Calculations on Ba2Au4InBi3 [P-4m2] with r2SCAN+rVV10 yield a σ_abs/V for a small spherical nanoparticle in water at λ = 400–700 nm of 18 μm²/μm³ and a σ_abs/V for a small spherical nanoparticle in water at λ = 700–1350 nm of 6.7 μm²/μm³.

Calculations on Bi4InAu3Ba2 [P-4m2] with r2SCAN+rVV10 yield an Au–Bi nearest-neighbor distance of 2.79 angstrom, an In–Bi nearest-neighbor distance of 2.98 angstrom and a Ba–Au nearest-neighbor distance of 3.80 angstrom.

Calculations on Ag6Pd6Sr [Immm] with DFT (r2SCAN) yield a σ_abs/V for a small spherical nanoparticle in water at λ = 400–700 nm of 24 μm²/μm³ and a σ_abs/V for a small spherical nanoparticle in water at λ = 700–1350 nm of 5.7 μm²/μm³.

Calculations on LiCe3(PO4)4 [P1] with r2SCAN+U yield a volume magnetization μ_0M of 0.039 T.

Calculations on C4H4BrN2O3Rb [P21/c] with r2SCAN+rVV10 yield a m_h* (4° from a*) of 9.2 m_e and a hole effective mass along [010] of 21 m_e.

Calculations on Rh2Ba2Si [C2/c] with DFT (r2SCAN) yield a cell volume per atom of 25.0 Å³ per atom.

With DFT (r2SCAN), we obtain for Fe2ZrYGe2C [Cm] a worst-axis ρ_0λ of 35.6 ×10⁻¹⁶ Ω m².

Calculations on ReCuSr2N4 [P21/m] with DFT (r2SCAN) yield a cell volume per atom of 15.3 Å³ per atom.

With DFT (r2SCAN), we obtain for CaMgAg4 [P6/mmm] a 4d-projected electron count per Ag site in the occupied bands of 9.9 and an occupied Ag 4d band centre relative to E_F of -4.91 eV.

Calculations on orthorhombic V2C with DFT (r2SCAN) yield a bulk modulus B of 260 GPa.

With r2SCAN+rVV10, we obtain for CrTa2SeS5 [Cm] a 3d-projected electron count per Cr site in the occupied bands of 4.9, an occupied Cr 3d band centre relative to E_F of -2.58 eV, a 5d-projected electron count per Ta site in the occupied bands of 3.8, a 4p-projected electron count per Se site in the occupied bands of 4.3, an occupied Se 4p band centre relative to E_F of -3.08 eV and a 3p-projected electron count per S site in the occupied bands of 4.4.

Calculations on PdMnAs [Pnma] with DFT (r2SCAN) yield a magnetic moment on the manganese atom of 4.08 μ_B and a magnetic moment on the arsenic atom of -0.10 μ_B.

Calculations on ZrRb2At6 [Fm-3m] with r2SCAN+rVV10 yield an energy above the ground-state hull of 0.0 meV per atom, a mass per unit volume of 6.17 g/cm3 and a heat of formation with spin-orbit effects included of -1.020 eV/atom.

With DFT (r2SCAN), we obtain for KOCN [Ima2] a computed bandgap of 5.42 eV.

Calculations on YScRhZn [F-43m] with DFT (r2SCAN) yield a 3d-projected electron count per Zn site in the occupied bands of 9.9 and an occupied Zn 3d band centre relative to E_F of -7.44 eV.

Calculations on YPdIn2 [I4mm] with DFT (r2SCAN) yield a formation energy per atom of -0.77 eV/atom.